formula; space group; case; functional; remark; result
methylated amorphous SiO2 as a model for SiOCH, with 2.8 Si–CH3 nm⁻² and 1.4 OH nm⁻²; -; "reaction O-[C3H9Si]* + SiH2I2 → O-SiH2I* + [C3H9Si]I at a full inhibitor layer of (dimethylamino)trimethylsilane (bound by SiMe3(NMe2) + H* → SiC3H9* + C2H7N; 0.7 per nm²), 1.45 nm² supercell, gas pressure 10 Pa"; transition-state theory on r2SCAN+rVV10; "not checked against measurements; one patch of a glass that a learned potential made; the slab may have a lower form; with estimated vibrations"; "log10 of the site-normalised net rate (s⁻¹) at 250 °C, parallel reactions not considered -19.1; log10 of the site-normalised net rate (s⁻¹) at 400 °C, parallel reactions not considered -15.1; log10 of the site-normalised net rate (s⁻¹) at 550 °C, parallel reactions not considered -12.5"
native copper oxide modeled as Cu2O(100) with 5.6 bridging OH nm⁻²; -; reaction AlMe2(OiPr) → AlMe(OiPr)* + Me* (AlMe2(OiPr) = isopropoxodimethylaluminium), 1.43 nm² supercell, gas pressure 10 Pa; transition-state theory on optB88-vdW//r2SCAN+rVV10; "r2SCAN+rVV10 missed its lab check on sticking probabilities; includes a rearrangement of the surface; the product can fall back, so it assumes a further step that takes 1 s; with estimated vibrations"; "log10 of the site-normalised net rate (s⁻¹) at 150 °C, parallel reactions not considered -1.1; log10 of the site-normalised net rate (s⁻¹) at 250 °C, parallel reactions not considered -1.0; log10 of the site-normalised net rate (s⁻¹) at 350 °C, parallel reactions not considered -3.0; log10 of the site-normalised net rate (s⁻¹) at 450 °C, parallel reactions not considered -4.7"
elementary step Al(CH3)3Cl* + Rh(CO)2* → Al(CH3)2Cl* + Rh(CH3)(CO)2* on Al/Rh-terminated RhAl(110); -; -; harmonic transition-state theory on RPBE//rev-vdW-DF2; a pose with a barely broken bond is lower; "200 °C forward rate constant per site at unit coverages, log10(k/s⁻¹) 9.3; 300 °C forward rate constant per site at unit coverages, log10(k/s⁻¹) 10.1; 400 °C forward rate constant per site at unit coverages, log10(k/s⁻¹) 10.7"
anatase TiO2 with 2 Ga for Ti and 2 Sb for Ti in 8 formula units; -; lowest arrangement found, stress-free, space group P2, the ideal anatase cell's axes a ≤ b, single domain at 0 K and fixed strain; DFT (LDA); the same calculation in r2SCAN+rVV10 missed its lab check; "average static dielectric constant 18.9; εs along a 19.9; εb(0) 19.9; c-axis static dielectric constant 17.1"
In-substituted wurtzite AlN (16.7% cation-site substitution); -; (0001)-oriented film at +2% biaxial strain, single Al40In8N48 special quasirandom structure; DFT-r2SCAN; the same calculation in r2SCAN+rVV10 missed its lab check; "electronic dielectric constant in the basal plane 4.65; electronic contribution-only relative permittivity ε∞,33, 3 ∥ c 4.80"
gaseous SiPh⁺; -; singlet, cation of: phenylsilicon; ωB97X-D3(BJ); -; "Hirshfeld partial charge on silicon 0.68 e; Hirshfeld charge on the phenyl ligand 0.32 e"
self-trapped holes (peroxide, charge state +2) in amorphous In-Ga-O (In:Ga = 1:1); -; on atoms within a few Å of an O site at the VBM, initially bonded to Ga (1.85 Å), In (2.06 Å) and In (2.16 Å); DFT-HSE06; "a learned potential made the glass; not checked against measurements, and a related check on crystals missed; a single hole may be bound too weakly; one site in one model"; correlation energy U -0.70 eV
reaction Si2* → 2 Si* on Si-terminated MnP-type RhSi(011) (axes b < a < c); -; -; optB88-vdW//rev-vdW-DF2; not checked against measurements; energy of reaction with all species adsorbed separately -0.49 eV
diamond cubic Si; Fd-3m; Ag on Si's site next to interstitial H, charge -1, spin 1/2, about Cs symmetry, nucleus: Si with 3 Si at 2.31 to 2.32 Å and 1 Ag at 2.36 Å, 4.08 Å from the atom with the most spin; PBEsol on HSE06 geometries; "not fully relaxed; rough, as it's sensitive to the k-mesh; the isotropic part lacks core polarization"; "²⁹Si isotropic hf coupling (Axx + Ayy + Azz)/3 7.39 MHz; axial spin-dipolar term b of the ²⁹Si A-tensor (A∥ = a_iso + 2b) -0.67 MHz"
amorphous mixed oxide of indium, gallium and zinc in the atomic proportions 1:1:2; -; O atom (bonded to 2 Ga and 1 Zn at 1.84 to 2.02 Å), melt-quench model no. 4, without defects; LAK on r2SCAN geometries; "such values missed their lab check; a learned potential made the glass; the sign means little, as η is near 1"; NQCC C_Q for ¹⁷O 4.17 MHz
LiRuIn2; Fm-3m, #225; single-crystalline, (110) top surface, in-plane current with I ⟂ [1-10], specularity parameter p = 0 at all surfaces; r2SCAN + a Boltzmann size-effect model; "not checked against measurements; its bulk resistivity comes from a calculation that missed its lab check"; "electrical resistivity as a 5 nm thin film at 295 K 21.6 uOhm cm; electrical resistivity as a 10 nm thin film at 295 K 16.5 uOhm cm; electrical resistivity as a 20 nm thin film at 295 K 13.8 uOhm cm"
a free-standing (100) film of 6 cation layers cut from monoclinic (P21/c) Hf0.5Zr0.5O2; -; Hf and Zr in alternate planes, with 2 × (O added as a peroxide) on each face per 27 Å² cell; r2SCAN+rVV10; "not checked against measurements; the k-mesh can miss a band edge"; E_vac − E_CBM(bulk) averaged over both faces 4.95 eV
amorphous Al2O3 with 7.2 OH per nm²; -; "reaction C3H9Si* + H2 → C3H10Si + H* at a full inhibitor layer of chlorotrimethylsilane (bound by SiMe3Cl + H* → SiC3H9* + HCl; 2.7 per nm²), 1.11 nm² cell"; r2SCAN+rVV10; "one patch of a glass that a learned potential made; the slab has a lower form"; "dTS(Si–H) of the bond formed in the reaction 1.77 Å; dTS(H–O) of the bond formed in the reaction 1.07 Å; interatomic H–H distance at the TS for a bond that breaks 1.24 Å; dTS(Si–O) of the bond cleaved in the reaction 1.81 Å; lower limit of the transition-state imaginary frequency 731 cm^-1"
LuIrSi; Pnma; r2SCAN structure, axes b < a < c; PBEsol + Boltzmann transport with a constant mean free path; not checked against measurements; "three-axis average of the transverse orbital MR at a field-mean free path product of 100 T nm 0.50 %; three-axis average of the transverse orbital MR at a field-mean free path product of 1000 T nm 25 %; orbital LMR at B × MFP = 100 T nm (mean of three axes) 0.26 %; orbital LMR at B × MFP = 1000 T nm (mean of three axes) 10 %"
the 180° domain wall on (10-10) in R3c LiNbO3; -; the X wall, at -2% biaxial strain across the polar axis; r2SCAN+rVV10; "not checked against measurements; the cell's two walls differ"; "wall energy 208.8 mJ/m²; domain-wall migration barrier per unit area 33.2 mJ/m²; field for barrierless sideways motion of the domain wall as a whole at T = 0 K 5.5 MV/cm"
gas-phase dissociation HfCl2(NEtMe)⁺ (rearranged) → HfCl(NEtMe) + Cl⁺; -; -; ωB97M-V//ωB97X-D3(BJ); "not checked against measurements; the spin-orbit correction may lower a closed shell slightly too much"; dissociation energy at 0 K 11.71 eV
oxygen vacancy in amorphous indium–gallium–zinc oxide (In:Ga:Zn atomic ratio 4:2:3); -; 168-atom cell, configuration 2, Fermi energy at the conduction band edge, ½O2 reference; HISS; "a learned potential made the glass; not checked against measurements"; "formation energy of the most favorable site in the +2 charge state 2.57 eV; formation energy of the most favorable site in the 0 charge state 2.29 eV"
reaction Ru(CH3)Cp(CO)2(g) + chd(g) → Ru(s) + C6H6(g) + CpH(g) + 2 CO(g) + CH4(g); -; chd: 1,3-cyclohexadiene; r2SCAN+rVV10//rev-vdW-DF2; this method missed its lab check, putting depositions too far uphill; "reaction energy (electronic) 0.97 eV; thermodynamic driving force as ΔG of reaction at 200 °C, each gas at 1 bar -1.19 eV; thermodynamic driving force as ΔG of reaction at 300 °C, each gas at 1 bar -1.60 eV; thermodynamic driving force as ΔG of reaction at 400 °C, each gas at 1 bar -2.00 eV"
non-crystalline InGaZnO4 formed by cooling at 270 kelvin per picosecond; -; "In atom (neighbours O at 2.07, 2.13, 2.21, 2.29, 2.39 and 2.51 Å; nearest metal Ga at 3.08 Å; 4.06 Å from the defect) at an O vacancy (charge +1; the missing O was bonded to 2 In and 1 Ga; nearest metals Ga at 1.3 Å, In at 2.3 Å, In at 3.0 Å, Zn at 3.1 Å and Zn at 3.6 Å)"; LAK on r2SCAN geometries; "a learned potential made the glass; it may ionize in a larger cell; this form is never the stable one in HSE06"; "spin-up minus spin-down s-electron count in the atomic PAW sphere 0.007 electrons; np↑ − np↓ within the atomic PAW sphere 0.002 electrons; spin-up minus spin-down d occupation in the atom's PAW sphere 0.000 electrons"
H-elimination step cyclo[C(CHCH)CHCHCHCH]* → cyclo[C(CHC)CHCHCHCH]* + H* on an Co(0001) slab; -; -; r2SCAN+rVV10//rev-vdW-DF2; "the same calculation in rev-vdW-DF2 missed its lab check; its magnetic state may differ from rev-vdW-DF2's"; activation energy (Ea) relative to the adsorbed reactant state 0.62 eV
decomposition of adsorbed Al(CH3CH(CH2)CH3)2I to adsorbed Al(CH3CH(CH2)CH3)2 and an adsorbed I atom on the Al-terminated (001) surface of θ-CuAl2; -; -; harmonic transition-state theory on optB88-vdW//rev-vdW-DF2; the same calculation in rev-vdW-DF2 missed its lab check on barriers; "lg(k_fwd/s⁻¹) at 200 °C 11.5; lg(k_fwd/s⁻¹) at 300 °C 11.7; lg(k_fwd/s⁻¹) at 400 °C 11.9; log10 of the reverse rate coefficient in s⁻¹ per surface site at 300 °C, for unit coverages of the reacting species 12.7; common logarithm of the reaction probability per molecule striking the surface from the gas at 300 °C 0.0"
SbBr3 adsorbed on the clean Cu(111) surface; -; coverage 1.14 per nm², reacted: split into Sb (on Cu) and 3 × Br (on Cu), 3 Br-Sb bonds opened; r2SCAN+rVV10; "this method missed its lab check; other products may be lower"; energy change on reactive adsorption of the gas-phase molecule (negative if exothermic) -4.43 eV
splitting of CHCHO* into co-products HCO* and CH* on the (111) face of molybdenum; -; -; r2SCAN+rVV10//rev-vdW-DF2; not checked against measurements; energy of reaction with all species adsorbed separately 0.34 eV
Pt(111) without adsorbates; -; one impact of a neutral 14.3 eV Xe atom, θi = 45° from the normal, impact parameters b1 = 1.09 Å and b2 = 1.00 Å (both top-layer Pt), Ts = 0 K, depth = 0 at the topmost host atom, negative above; r2SCAN molecular dynamics; one trajectory, not a mean; kinetic energy of the target slab 317.7 fs into the simulation 2.63 eV
wurtzite ZnO with Mg on 50% of the cation sites; -; (0001) film at -3% biaxial strain, one quasi-random Zn24Mg24O48 cell; DFT (LDA); the same calculation in r2SCAN+rVV10 missed its lab check; "electronic dielectric constant in the basal plane 3.66; electronic contribution-only relative permittivity ε∞,33, 3 ∥ c 3.79"
Cu interstitial in a-Y2Si2O7; -; charge state 0, averaged over the lowest-energy site in each cell; DD-PBE0 on r2SCAN geometries; "not checked against measurements; a learned potential made the glass"; solution energy referenced to the isolated Cu atom -0.27 eV
bilayer-stepped, H-terminated 4H-SiC(000-1); -; "band of the bend of SiH bonded to three C (4 modes per cell) at the reacting site before the step H* + H* → H2(g) (at two neighbouring atoms of a step's edge (Si-H and Si-H); with very narrow terraces), cell area 2.6 nm²"; DFT-PBEsol; less sure, as it couples to atoms that were held; ω_harm (intensity-weighted mean) 760 cm^-1
Ge–Sn bond cleavage in GeF3-SnH3 (a cluster model of GeSn) by HF in aqueous solution; -; 3 additional explicit water molecules, 1 M etchant, associative mechanism; ωB97M-V/C-PCM//B3LYP-D4; this method missed its lab check; "Gibbs free energy of activation ΔG‡ at 25 °C for the greatest climb from the reactants or any previously reached minimum 189.2 kJ/mol; log10 of the pseudo-first-order Eyring rate constant per bond in s⁻¹ at 25 °C and 1 mol/L etchant -20.3"
amorphous HfO2 surface with an OH density of 6.7 nm⁻²; -; "reaction O-H* + Hf(MeCp)2Me(OMe) → O-Hf(MeCp)2(OMe)* + CH4 (Hf(MeCp)2Me(OMe) = methoxo(methyl)bis(methylcyclopentadienyl)hafnium) at a full inhibitor layer of (dimethylamino)trimethylsilane (bound by SiMe3(NMe2) + H* → SiC3H9* + C2H7N; 2.5 per nm²), 1.19 nm² supercell"; r2SCAN+rVV10; "not checked against measurements; a surface atom is drawn up, over an unknown barrier; one patch of a glass that a learned potential made"; "reaction energy before product desorption, relative to the separated reactants -0.27 eV; overall reaction energy, separated reactants to separated products -0.43 eV"
vacant O site near the boundary between non-crystalline Al2O3 and non-crystalline InGa3Zn2O8; -; 6.7 Å into the amorphous InGa3Zn2O8 from interface 2, total charge 0, reaction: the O vacancy + H2 → 2 H on its cations; HSE06 + transition-state theory with a kT/h prefactor; "one path at one site in one model; not checked against measurements"; "log10 kf (kf in s⁻¹, ZPE-corrected) at 125 °C -0.9; log10 kf (kf in s⁻¹, ZPE-corrected) at 400 °C 5.0; log10(k_rev/s⁻¹) with zero-point energy correction at 125 °C 2.9; log10(k_rev/s⁻¹) with zero-point energy correction at 400 °C 7.2"
pre-reaction complex for the gas-phase abstraction reaction AlH(CH3)2 + CH3 → AlH(CH2)(CH3) + CH4; -; spin multiplicity 2; ωB97X-D3(BJ); -; "relative entropy at 298 K and 1 bar (vs. separated reactants) -122.1 J/(mol K); aluminum–carbon interatomic distance for the additional bond joining the reactants 2.48 Å; Mayer bond order of the additional Al–C bond between the two reactants 0.35; Hirshfeld charge of the first reactant fragment -0.18 e; net spin population on the first reactant fragment 0.18"
uncovered (111) face of aluminum; -; Cl atom (bonded to Al of the surface) of the adsorbed product of the step MoOCl4 → MoOCl3* + Cl*, adsorbed at a surface density of 0.91 × 10¹⁴ per cm²; r2SCAN ΔSCF on r2SCAN+rVV10 geometries; "not checked against measurements; the product may have lower forms"; "Cl 2p3/2 CLS vs. Mo-bonded Cl in gas-phase MoOCl4 (WF of the adsorbate-free surface added) -3.80 eV; Cl 2p3/2 BE shift, initial-state part (adsorbate-free surface WF added, reference: Cl bonded to Mo in gas-phase MoOCl4) -1.89 eV; Cl 2p3/2 BE shift due to final-state effects, referenced to Cl bound to Mo in MoOCl4 vapor (WF of the adsorbate-free surface added to the BE) -1.91 eV"